DFT results

When the reaction MoO2Cl2 → MoO2Cl* + Cl* at a full inhibitor layer of acetic acid (bound by AcOH → C2H3O2* + ½ H2; 7.2 per nm²), less one molecule per cell, on Pt(111) (clean surface) (lateral cell area: 1.67 nm²) is calculated with r2SCAN+rVV10 (remark: an inhibitor lifts off the surface, over an unknown barrier; includes a rearrangement of the surface; the inhibitors move aside, over an unknown barrier), the Bader charge of the reacting Pt atom at the transition state is 0.11 e, the Bader charge of the reacting Mo atom at the transition state is 2.62 e and the Bader charge of the reacting Cl atom at the transition state is -0.42 e.